Simulation summary

[r²SCAN+rVV10] Fd-3m Si(110) on Pbca ZnSb(100): work of separation = 1.56 J/m², shortest distance across = 2.34 Å, interface dipole = 0.535 eV
[hybrid DFT (HSE06)] BiGaGe₇O₁₈ [P4₂nm, No. 102]: calculated band gap with spin-orbit coupling = 2.05 eV
[r²SCAN+rVV10 with HSE06 band edges] fcc Co(100)/t-ZrO₂(001) (remark: this method failed a lab check: a barrier's change between two metals on one substrate): electron barrier = 1.33 eV, hole barrier = 4.36 eV
[DFT (r2SCAN)] (100) olivine-type cadmium orthogermanate surface: ionization potential = 6.2 eV
[r²SCAN+rVV10] cubic SrSe(100) on top of orthorhombic Si₂CN₄(100): work of separation = 1.01 J/m², shortest distance across = 2.35 Å, interface dipole = -1.88 eV
[r²SCAN+rVV10] Fm-3m NaCl(100) on R-3m Sr3V2O8(0001): work of separation = 0.535 J/m², shortest distance across = 2.20 Å, interface dipole = 1.68 eV
[r²SCAN+rVV10 with HSE06 band edges] cubic BaZrO₃(100) deposited on monoclinic Ba₂ZnO₃(001), fit 2: valence offset (film less substrate) = -0.326 eV, conduction offset (film less substrate) = -0.116 eV
[r²SCAN+rVV10] face-centered cubic Au(111) on top of body-centered cubic W(110), fit 4: work of separation = 3.99 J/m², shortest distance across = 2.74 Å, contact potential = 0.156 eV